transition-state theory on rev-vdW-DF2//r2SCAN+rVV10 predicts that the reaction [C2H5O]* + HfCl4 → Cl* + [C2H5O]HfCl3 at a full inhibitor layer of ethanol (bound by EtOH → C2H5O* + ½ H2; 5.9 per nm²) on bare Mo(110) (1.54 nm² cell, gas at 10 Pa) (remark: not checked against measurements; from a constrained structure, not a true saddle; the top may be a constrained point on the way into the layer; with estimated vibrations) has an Arrhenius parameter E_a for the rate constant from the adsorbed state at 250 °C of 1.01 eV, a common logarithm of the forward reaction rate coefficient (per second, from the adsorbed state) at 250 °C of 2.8, a log10 of the reverse rate constant in s⁻¹ at 250 °C of -4.7 and a log10 of the reactive sticking coefficient at 250 °C of -11.0. transition-state theory on optB88-vdW//r2SCAN+rVV10 gives the reaction Mo(cht)(CO)3 → C10H7MoO3* + H* (by C-H scission; Mo(cht)(CO)3 = tricarbonyl(cycloheptatriene)molybdenum) on pristine Cu(111) (at a gas pressure of 10 Pa, in a 0.88 nm² simulation cell) (remark: r2SCAN+rVV10 missed its lab check on sticking probabilities; crowded by its periodic images; the adsorbed molecule has a nearly broken bond) an Arrhenius parameter E_a for the rate constant from the adsorbed state at 250 °C of 0.69 eV and a common logarithm of the forward reaction rate coefficient (per second, from the adsorbed state) at 250 °C of 6.7. transition-state theory on ωB97M-V//r2SCAN+rVV10 predicts that the reaction Ru(tmm)(CO)3 → Ru(tmm)(CO)2* + CO (Ru(tmm)(CO)3 = tricarbonyl(trimethylenemethane)ruthenium) at a full inhibitor layer of (dimethylamino)trimethylsilane (bound by SiMe3(NMe2) + H* → SiC3H9* + C2H7N; 2.0 per nm²), less one molecule per cell, on β-Si₃N₄(0001) with 6.0 OH/nm² and 6.0 NH/nm² (at a gas pressure of 10 Pa, in a 1.50 nm² simulation cell) (remark: not checked against measurements; an unconfirmed saddle; the slab has a lower form; with estimated vibrations) has an Arrhenius parameter E_a for the rate constant from the adsorbed state at 250 °C of 1.60 eV, a common logarithm of the forward reaction rate coefficient (per second, from the adsorbed state) at 250 °C of -1.9, a log10 of the reverse rate constant in s⁻¹ at 250 °C of 7.0 and a log10 of the reactive sticking coefficient at 250 °C of -13.1. transition-state theory on ωB97M-V//r2SCAN+rVV10 predicts that the reaction O-H* + Ru(EtCp)2 → O-Ru(EtCp)* + EtCpH (Ru(EtCp)2 = bis(ethylcyclopentadienyl)ruthenium) on methyl-functionalized amorphous SiO₂ (model of SiOCH) with 2.8 Si-CH₃/nm² and 1.4 OH/nm² (at a gas pressure of 10 Pa, in a 1.45 nm² simulation cell) (remark: r2SCAN+rVV10 missed its lab check on sticking probabilities; a higher saddle may lie on the way; one patch of a glass that a learned potential made; the slab may have a lower form) has an Arrhenius parameter E_a for the rate constant from the adsorbed state at 250 °C of 2.21 eV, a common logarithm of the forward reaction rate coefficient (per second, from the adsorbed state) at 250 °C of -9.1, a log10 of the reverse rate constant in s⁻¹ at 250 °C of 5.5 and a log10 of the forward rate per site in s⁻¹ at 250 °C, ignoring the reverse reaction of -14.6. transition-state theory on rev-vdW-DF2//r2SCAN+rVV10 gives the reaction RuO4 → RuO3* + O* at a full inhibitor layer of N,N-dimethylaniline (bound by PhNMe2 → C8H10N* + ½ H2; 1.9 per nm²) on pristine Ru(0001) (at a gas pressure of 10 Pa, in a 1.57 nm² simulation cell) (remark: not checked against measurements; from a constrained structure, not a true saddle; its electronic state is in doubt; other bonds change too; the inhibitors move aside, over an unknown barrier; with estimated vibrations) an Arrhenius parameter E_a for the rate constant from the adsorbed state at 250 °C of 0.14 eV, a common logarithm of the forward reaction rate coefficient (per second, from the adsorbed state) at 250 °C of 11.9 and a log10 of the reverse rate constant in s⁻¹ at 250 °C of -0.6. transition-state theory on ωB97M-V//r2SCAN+rVV10 gives the reaction O-H* + HfCl4 → O-HfCl3* + HCl at a full inhibitor layer of (dimethylamino)trimethylsilane (bound by SiMe3(NMe2) + H* → SiC3H9* + C2H7N; 2.7 per nm²) on amorphous Al2O3 with 7.2 OH per nm² (1.11 nm² cell, gas at 10 Pa) (remark: not checked against measurements; one patch of a glass that a learned potential made; the slab has a lower form; with estimated vibrations) an Arrhenius parameter E_a for the rate constant from the adsorbed state at 250 °C of 0.80 eV, a common logarithm of the forward reaction rate coefficient (per second, from the adsorbed state) at 250 °C of 5.4, a log10 of the reverse rate constant in s⁻¹ at 250 °C of 9.8 and a log10 of the reactive sticking coefficient at 250 °C of -2.8. transition-state theory on HSE06-D3(BJ)//r2SCAN+rVV10 gives the reaction OH* + H2 → H* + H2O on Cu₂O(100) slab with 5.6 bridge-bonded OH per nm² (native Cu oxide model) (at a gas pressure of 10 Pa, in a 1.43 nm² simulation cell) (remark: r2SCAN+rVV10 missed its lab check on barriers) an Arrhenius parameter E_a for the rate constant from the adsorbed state at 250 °C of 1.05 eV, a common logarithm of the forward reaction rate coefficient (per second, from the adsorbed state) at 250 °C of 0.4, a log10 of the reverse rate constant in s⁻¹ at 250 °C of 9.8 and a log10 of the reactive sticking coefficient at 250 °C of -11.7. transition-state theory on r2SCAN+rVV10 predicts that the reaction O-H* + MoCp2H2 → O-MoH(C5H5)2* + H2 (MoCp2H2 = bis(cyclopentadienyl)dihydridomolybdenum) on TiN(111) with θ(O) = 1 at the next N sites and θ(H) = 1/3 on top of the O (at a gas pressure of 10 Pa, in a 0.93 nm² simulation cell) (remark: this method missed its lab check on sticking probabilities; from a constrained structure, not a true saddle; with estimated vibrations) has an Arrhenius parameter E_a for the rate constant from the adsorbed state at 250 °C of 1.34 eV, a log10 of the pre-exponential factor for the reaction from the adsorbed state in s⁻¹ at 250 °C of 12.7, a common logarithm of the forward reaction rate coefficient (per second, from the adsorbed state) at 250 °C of -0.1 and a log10 of the reactive sticking coefficient at 250 °C of -8.4. transition-state theory on optB88-vdW//r2SCAN+rVV10 gives the reaction O-H* + Ru(tmm)(CO)3 → O-Ru(CO)3(tmm·H)* (Ru(tmm)(CO)3 = tricarbonyl(trimethylenemethane)ruthenium) at a full inhibitor layer of ethanol (bound by EtOH + OH* → C2H5O* + H2O; 4.1 per nm²), less one molecule per cell, on amorphous TiO₂ with 4.1 OH per 100 Å² of surface (at a gas pressure of 10 Pa, in a 1.46 nm² simulation cell) (remark: not checked against measurements; one patch of a glass that a learned potential made; with estimated vibrations) an Arrhenius parameter E_a for the rate constant from the adsorbed state at 250 °C of 1.26 eV, a common logarithm of the forward reaction rate coefficient (per second, from the adsorbed state) at 250 °C of 0.4, a log10 of the reverse rate constant in s⁻¹ at 250 °C of 2.7 and a log10 of the forward rate per site in s⁻¹ at 250 °C, ignoring the reverse reaction of -6.3. transition-state theory on optB88-vdW//r2SCAN+rVV10 predicts that the reaction aniline → NHPh* + H* (by N-H scission) on pristine W(110) (at a gas pressure of 10 Pa, in a 1.13 nm² simulation cell) (remark: r2SCAN+rVV10 missed its lab check on sticking probabilities) has an Arrhenius parameter E_a for the rate constant from the adsorbed state at 250 °C of 0.75 eV, a common logarithm of the forward reaction rate coefficient (per second, from the adsorbed state) at 250 °C of 6.3, a log10 of the reverse rate constant in s⁻¹ at 250 °C of 2.5 and a log10 of the reactive sticking coefficient at 250 °C of 0.0. transition-state theory on rev-vdW-DF2//r2SCAN+rVV10 gives the reaction O-H* + Ru(EtCp)2 → O-Ru(EtCp)* + EtCpH (Ru(EtCp)2 = bis(ethylcyclopentadienyl)ruthenium) at a full inhibitor layer of bis(dimethylamino)dimethylsilane (bound by SiMe2(NMe2)2 + 2 H* → SiC4H13N* + C2H7N; 2.0 per nm²), less one molecule per cell, on amorphous WO3 with 4.1 OH per nm² (a model of tungsten's native oxide) (1.46 nm² cell, gas at 10 Pa) (remark: not checked against measurements; from a constrained structure, not a true saddle; one patch of a glass that a learned potential made; with estimated vibrations) an Arrhenius parameter E_a for the rate constant from the adsorbed state at 250 °C of 1.98 eV, a common logarithm of the forward reaction rate coefficient (per second, from the adsorbed state) at 250 °C of -5.9, a log10 of the reverse rate constant in s⁻¹ at 250 °C of 12.4 and a log10 of the reactive sticking coefficient at 250 °C of -15.5. transition-state theory on ωB97M-V//r2SCAN+rVV10 predicts that the reaction O-H* + Hf(MeCp)2Me2 → O-Hf(MeCp)2Me* + CH4 (Hf(MeCp)2Me2 = dimethylbis(methylcyclopentadienyl)hafnium) at a full inhibitor layer of (dimethylamino)trimethylsilane (bound by SiMe3(NMe2) + H* → SiC3H9* + C2H7N; 2.5 per nm²) on amorphous HfO₂ with 6.7 OH per 100 Å² of surface (at a gas pressure of 10 Pa, in a 1.19 nm² simulation cell) (remark: not checked against measurements; a surface atom is drawn up, over an unknown barrier; an unconfirmed saddle; one patch of a glass that a learned potential made; with estimated vibrations) has an Arrhenius parameter E_a for the rate constant from the adsorbed state at 250 °C of 2.51 eV, a common logarithm of the forward reaction rate coefficient (per second, from the adsorbed state) at 250 °C of -12.8, a log10 of the reverse rate constant in s⁻¹ at 250 °C of -16.6 and a log10 of the reactive sticking coefficient at 250 °C of -23.7. transition-state theory on rev-vdW-DF2//r2SCAN+rVV10 gives the reaction O-H* + Ru(EtCp)2 → O-Ru(EtCp)* + EtCpH (Ru(EtCp)2 = bis(ethylcyclopentadienyl)ruthenium) on amorphous Ta₂O₅ with 4.7 OH per 100 Å² of surface (at a gas pressure of 10 Pa, in a 1.27 nm² simulation cell) (remark: this method missed its lab check on sticking probabilities; one patch of a glass that a learned potential made; the slab has a lower form) an Arrhenius parameter E_a for the rate constant from the adsorbed state at 250 °C of 1.44 eV, a common logarithm of the forward reaction rate coefficient (per second, from the adsorbed state) at 250 °C of -2.3, a log10 of the reverse rate constant in s⁻¹ at 250 °C of 11.2 and a log10 of the reactive sticking coefficient at 250 °C of -9.8. transition-state theory on rev-vdW-DF2//r2SCAN+rVV10 gives the reaction Ge-H* + SiH2Cl2 → Ge-Cl* + SiH3Cl on Ge(100)-(2×1):H with one H per dimer atom (at a gas pressure of 10 Pa, in a 1.28 nm² simulation cell) (remark: this method missed its lab check on sticking probabilities) an Arrhenius parameter E_a for the rate constant from the adsorbed state at 250 °C of 1.15 eV, a common logarithm of the forward reaction rate coefficient (per second, from the adsorbed state) at 250 °C of 1.2, a log10 of the reverse rate constant in s⁻¹ at 250 °C of 1.9 and a log10 of the reactive sticking coefficient at 250 °C of -13.1.